Computed values

AlPbO3 (P-31m) was studied in MS-PBEl, where its volume per atom equals 15.3 Å3/atom. CoAu5 (Cmmm) was studied in HSE06 (remark: not the ground state), where its volume per atom equals 16.9 Å3/atom.